## uncharged 180° wall between polar domains in SnS-structured monolayer GeSe, at +2% strain along the armchair axis with the other axis held, started on a row with an upper metal, two walls per 6 cells
GGA-PBEsol results
remark: not checked against measurements; the wall may be at a saddle, and functionals differ widely
DW energy EDW (negative if the striped state is preferred): 40.78 meV/Å
maximum polar displacement within a domain as a fraction of the single-domain value: 0.58

## uncharged 180° wall between polar domains in NbOI2-structured monolayer TiOBr2, started between two chains, two walls per 4 cells
LDA results
remark: not checked against measurements; the wall may be at a saddle, and functionals differ widely
DW energy EDW (negative if the striped state is preferred): 0.44 meV/Å
maximum-slope wall width between rows: 3.6 Å
maximum polar displacement within a domain as a fraction of the single-domain value: 1

## uncharged 180° DW in SnS-type SnGeTe2 monolayer (top sublayer Ge/Te, bottom sublayer Sn/Te), started on a row with a lower metal, two walls per 6 cells
GGA-PBEsol results
remark: not checked against measurements; the wall may be at a saddle, and functionals differ widely
DW energy EDW (negative if the striped state is preferred): 16.26 meV/Å
maximum polar displacement within a domain as a fraction of the single-domain value: 0.67